{"formula": "calcium copper nitride CaCuN", "sg": "P42/mmc", "xc": "DFT (r2SCAN)", "E_f [eV/atom]": -0.66}
{"formula": "calcium chromium vanadium oxide Ca16Cr15VO48", "sg": "P-1", "xc": "r²SCAN+U", "bulk elastic modulus [GPa]": 193}
{"formula": "(210)-oriented α-BaCu2S2 surface", "xc": "r²SCAN+rVV10", "γ_surf [J/m^2]": 0.73}
{"formula": "Ba4Ga6O13", "sg": "Iba2", "xc": "hybrid DFT (HSE06)", "minimum vertical separation between the two lowest conduction bands near the CBM (HSE06, up to 5 eV) [eV]": 1.28}
{"formula": "Be2GeSiN4", "sg": "I-4", "case": "start: r²SCAN", "xc": "G0W0 from r²SCAN", "smallest direct energy gap from single-shot GW with r²SCAN orbitals and eigenvalues [eV]": 5.52, "r2SCAN-based G0W0 direct–fundamental gap difference [eV]": 0.11}
{"formula": "hafnium zirconium nitride HfZr2N4", "sg": "Cmcm", "xc": "hybrid DFT (HSE06)", "calculated energy gap [eV]": 0.68}
{"formula": "MnZn8", "sg": "C2/m", "xc": "DFT (r2SCAN)", "volume [Å³/atom]": 15.4}
{"formula": "bismuth manganese iron oxide Bi4MnFe3O12", "sg": "P1", "xc": "r²SCAN+rVV10", "largest local moment [μ_B]": 3.74, "magnetic polarization J [T]": 0.05, "ferromagnetic stabilization energy relative to the lowest competing magnetic order [meV per magnetic atom]": -212}
{"formula": "niobium sulfide Nb3S2", "sg": "I4/mmm", "xc": "DFT (LDA)", "volume [Å³/atom]": 15.9}
{"formula": "BaCaLaBiO6", "sg": "Cmme", "case": "no spin", "xc": "r²SCANh", "E_f [eV/atom]": -2.61}
{"formula": "Tb3NS3", "sg": "Pnma", "xc": "r²SCAN+D4", "remark": "4f moments left out", "magnetization M [μB per atom]": 0.00}
{"formula": "magnesium indium fluoride MgInF5", "sg": "C2/c", "case": "(10-2) slab", "xc": "DFT (r2SCAN)", "γ_surf [J/m^2]": 0.61}
{"formula": "silver bismuth selenide Ag3BiSe3", "sg": "R3c", "xc": "DFT (r2SCAN)", "volume [Å³/atom]": 25.0}
{"formula": "(100)-oriented rock-salt magnesium selenide surface", "sg": "Fm-3m", "xc": "DFT (r2SCAN)", "E_vac − E_VBM (semilocal DFT) [eV]": 5.43, "electron affinity at the semilocal level [eV]": 2.95}
{"formula": "CuAl5", "sg": "P4/mmm", "xc": "DFT (r2SCAN)", "volume [Å³/atom]": 15.0}
{"formula": "copper aluminum selenide Cu3AlSe4", "sg": "I-42m", "xc": "DFT (r2SCAN)", "volume [Å³/atom]": 20.9}